Simulation summary

With r²SCAN, we obtain for La6Sn2Ge (Amm2) a magnetisation of 0.038 T and a spin polarisation at Fermi level of 19 %.